Computed values

In3AlO6 in R3 by PBE => conduction-band effective mass 0.21 m_0
Y2Al3N5 in R-3m by PBEsol => conduction-band effective mass 0.34 m_0
HfZrS2Se2 in P3m1, +2.4% biaxial strain in the (0001) plane by LDA+SOC => conduction-band effective mass 0.57 m_0
SnCdSe2, two-dimensional structure, uniaxially strained by +3% along a shortest lattice vector by WC => conduction-band effective mass 0.33 m_0
GeTi3O8 in P312, -1.5% [0001] uniaxial strain by r2SCAN => conduction-band effective mass 1.60 m_0
ordered Sn0.75Ge0.25S2, two-dimensional structure, uniaxially strained by +1% along a shortest lattice vector by r2SCAN => conduction-band effective mass 0.40 m_0
24R-silicon carbide by r2SCAN => conduction-band effective mass 0.46 m_0; vs expt.: SiC (alpha, wurtzite, P63mc): electron mass 0.6 m_e (300 K)
LaAgSeTe in R3m by PBE+D3(BJ) (remark: doubtful: the cell's symmetry or starting geometry may have kept it from a lower structure) => conduction-band effective mass 0.66 m_0
Li3Sb in Fm-3m, -1.2% biaxial strain in the (111) plane by GLLB-SC => conduction-band effective mass 0.36 m_0
BiSbSeTe2, sheet, +4.5% uniaxial strain in its plane, at right angles to a shortest lattice vector, other dimensions held by PBEsol => conduction-band effective mass 0.09 m_0
Cs2PbSnBr6 in Fm-3m by revTPSS => conduction-band effective mass 0.18 m_0
CdHgBr4, sheet by PBE => conduction-band effective mass 0.47 m_0